Q: What does r²SCAN+rVV10 give for monoclinic (P21/c) HfO2 with Ta on 3.12% of the cation sites and N on 1.56% of the anion sites (stress-free, one quasi-random Hf31TaO63N cell) (remark: not checked against measurements)?
A: The shortest cell edge in the pseudocubic setting is 5.088 angstrom, the pseudocubic lattice parameter b$_{pc}$, with a$_{pc}$ ≤ b$_{pc}$ ≤ c$_{pc}$ is 5.176 angstrom and the longest pseudocubic lattice parameter is 5.264 angstrom.

Task: estimate the r²SCAN result for ZrO$_{2}$ in the monoclinic P21/c phase with cation-site fractions of 12.5% Y and 6.25% Ti and a compensating O-site vacancy fraction of 3.12% (stress-free, one quasi-random Zr26Y4Ti2O62 cell) (remark: not checked against measurements).
Answer: shortest cell edge in the pseudocubic setting 5.194 angstrom, pseudocubic lattice parameter b$_{pc}$, with a$_{pc}$ ≤ b$_{pc}$ ≤ c$_{pc}$ 5.243 angstrom and longest pseudocubic lattice parameter 5.325 angstrom

Task: estimate the LDA result for antipolar o-Hf$_{0.5}$Zr$_{0.5}$O$_{2}$ (Pbca) with Te substituted at 3.12% of the cation sites (stress-free, one quasi-random Zr16Hf15TeO64 cell) (remark: not checked against measurements).
Answer: shortest cell edge in the pseudocubic setting 4.977 angstrom, pseudocubic lattice parameter b$_{pc}$, with a$_{pc}$ ≤ b$_{pc}$ ≤ c$_{pc}$ 5.026 angstrom and longest pseudocubic lattice parameter 5.201 angstrom

Q: What does r²SCAN give for polar orthorhombic (Pca21) ZrO$_{2}$ with Y on 6.25% of the cation sites and compensating vacancies on 1.56% of the O sites (clamped to the polar phase's (001) plane at +3% biaxial strain, in its own lowest orientation, one quasi-random Zr30Y2O63 cell) (remark: not checked against measurements)?
A: The shortest cell edge in the pseudocubic setting is 5.006 angstrom, the pseudocubic lattice parameter b$_{pc}$, with a$_{pc}$ ≤ b$_{pc}$ ≤ c$_{pc}$ is 5.240 angstrom and the longest pseudocubic lattice parameter is 5.454 angstrom.

Task: estimate the HSE06 result for monoclinic (P21/c) Hf0.5Zr0.5O2 with Sc on 6.25% of the cation sites and W on 3.12% of the cation sites (stress-free, one quasi-random Zr15Hf14Sc2WO64 cell) (remark: not checked against measurements).
Answer: shortest cell edge in the pseudocubic setting 5.130 angstrom, pseudocubic lattice parameter b$_{pc}$, with a$_{pc}$ ≤ b$_{pc}$ ≤ c$_{pc}$ 5.175 angstrom and longest pseudocubic lattice parameter 5.309 angstrom

Q: What does r²SCAN give for non-ferroelectric orthorhombic HfO$_{2}$ with Pbcn symmetry (clamped to the polar phase's (011) plane at +3% biaxial strain, in its own lowest orientation) (remark: not checked against measurements)?
A: The shortest cell edge in the pseudocubic setting is 4.802 angstrom, the pseudocubic lattice parameter b$_{pc}$, with a$_{pc}$ ≤ b$_{pc}$ ≤ c$_{pc}$ is 5.404 angstrom and the longest pseudocubic lattice parameter is 5.682 angstrom.

Task: estimate the r²SCAN result for Pbca-ZrO$_{2}$ (antipolar orthorhombic polymorph) (clamped to the polar phase's (111) plane at -3% biaxial strain, in its own lowest orientation) (remark: not checked against measurements).
Answer: shortest cell edge in the pseudocubic setting 5.007 angstrom, pseudocubic lattice parameter b$_{pc}$, with a$_{pc}$ ≤ b$_{pc}$ ≤ c$_{pc}$ 5.038 angstrom and longest pseudocubic lattice parameter 5.213 angstrom

Task: estimate the r²SCAN result for monoclinic (P21/c) ZrO2 with Ti on 12.5% of the cation sites (stress-free, one quasi-random Zr28Ti4O64 cell) (remark: not checked against measurements).
Answer: shortest cell edge in the pseudocubic setting 5.112 angstrom, pseudocubic lattice parameter b$_{pc}$, with a$_{pc}$ ≤ b$_{pc}$ ≤ c$_{pc}$ 5.184 angstrom and longest pseudocubic lattice parameter 5.309 angstrom

Task: estimate the r²SCAN+rVV10 result for monoclinic (P21/c) Hf0.5Zr0.5O2 with Mg on 3.12% of the cation sites and compensating vacancies on 1.56% of the O sites (clamped to the polar phase's (001) plane at 0% biaxial strain, in its own lowest orientation, one quasi-random Zr16Hf15MgO63 cell) (remark: not checked against measurements).
Answer: shortest cell edge in the pseudocubic setting 5.038 angstrom, pseudocubic lattice parameter b$_{pc}$, with a$_{pc}$ ≤ b$_{pc}$ ≤ c$_{pc}$ 5.241 angstrom and longest pseudocubic lattice parameter 5.267 angstrom

Q: What does r²SCAN give for t-phase Hf$_{0.5}$Zr$_{0.5}$O$_{2}$ (space group P42/nmc) with 6.25 cation% C (stress-free, one quasi-random Hf15Zr15C2O64 cell) (remark: not checked against measurements; the tetragonal cell is distorted, and is tetragonal only on average)?
A: The shortest cell edge in the pseudocubic setting is 5.092 angstrom, the pseudocubic lattice parameter b$_{pc}$, with a$_{pc}$ ≤ b$_{pc}$ ≤ c$_{pc}$ is 5.098 angstrom and the longest pseudocubic lattice parameter is 5.206 angstrom.

Q: What does LDA give for monoclinic (P21/c) HfO2 with Zr on 50% of the cation sites, with the dopants filling adjacent cation planes in turn, normal to the polar phase's a axis (stress-free, Hf16Zr16O64 cell)?
A: The shortest cell edge in the pseudocubic setting is 5.066 angstrom, the pseudocubic lattice parameter b$_{pc}$, with a$_{pc}$ ≤ b$_{pc}$ ≤ c$_{pc}$ is 5.162 angstrom and the longest pseudocubic lattice parameter is 5.227 angstrom.

Q: What does HSE06 give for t-phase ZrO$_{2}$ (space group P42/nmc) with 6.25 cation% Gd and 6.25 cation% Ta (stress-free, one quasi-random Zr28Gd2Ta2O64 cell) (remark: not checked against measurements)?
A: The shortest cell edge in the pseudocubic setting is 5.093 angstrom, the pseudocubic lattice parameter b$_{pc}$, with a$_{pc}$ ≤ b$_{pc}$ ≤ c$_{pc}$ is 5.098 angstrom and the longest pseudocubic lattice parameter is 5.234 angstrom.

Task: estimate the LDA result for HfO$_{2}$:Y,Nb (6.25 and 6.25 cat%, respectively) in the monoclinic P21/c phase (clamped to the polar phase's (001) plane at 0% biaxial strain, in its own lowest orientation, one quasi-random Hf28Y2Nb2O64 cell) (remark: not checked against measurements).
Answer: shortest cell edge in the pseudocubic setting 4.989 angstrom, pseudocubic lattice parameter b$_{pc}$, with a$_{pc}$ ≤ b$_{pc}$ ≤ c$_{pc}$ 5.189 angstrom and longest pseudocubic lattice parameter 5.210 angstrom

Q: What does LDA give for tetragonal-phase Hf$_{0.5}$Zr$_{0.5}$O$_{2}$ with space group P42/nmc (clamped to the polar phase's (011) plane at -3% biaxial strain, in its own lowest orientation, one quasi-random Hf16Zr16O64 cell) (remark: not checked against measurements; the tetragonal cell is distorted, and is tetragonal only on average)?
A: The shortest cell edge in the pseudocubic setting is 5.042 angstrom, the pseudocubic lattice parameter b$_{pc}$, with a$_{pc}$ ≤ b$_{pc}$ ≤ c$_{pc}$ is 5.093 angstrom and the longest pseudocubic lattice parameter is 5.322 angstrom.

Q: What does PBEsol give for monoclinic (P21/c) ZrO2 with Mo on 6.25% of the cation sites and compensating vacancies on 3.12% of the cation sites (stress-free, one quasi-random Zr29Mo2O64 cell) (remark: not checked against measurements)?
A: The shortest cell edge in the pseudocubic setting is 5.118 angstrom, the pseudocubic lattice parameter b$_{pc}$, with a$_{pc}$ ≤ b$_{pc}$ ≤ c$_{pc}$ is 5.204 angstrom and the longest pseudocubic lattice parameter is 5.264 angstrom.

Task: estimate the r²SCAN result for Al/F co-substituted tetragonal HfO$_{2}$ of space group P42/nmc, with Al on 6.25% of cation sites and F on 3.12% of anion sites (stress-free, one quasi-random Hf30Al2O62F2 cell) (remark: not checked against measurements).
Answer: shortest cell edge in the pseudocubic setting 5.045 angstrom, pseudocubic lattice parameter b$_{pc}$, with a$_{pc}$ ≤ b$_{pc}$ ≤ c$_{pc}$ 5.058 angstrom and longest pseudocubic lattice parameter 5.214 angstrom